Calculations on thermal ALD of rhodium films on Rh(111) from RhCl3, with SiH4 as the second reactant (doses: 10 Pa for 2 s then 100 Pa for 10 s, with 5 s purges) with a mean-field microkinetic model on optB88-vdW//rev-vdW-DF2 (worse than guessing on published processes) (remark: this model missed its lab check; some by-products' volatility is assumed; unlimited, CVD-like growth from an endless supply of gas) yield a net Rh atom uptake per ALD cycle at 400 °C of 70 atoms/nm².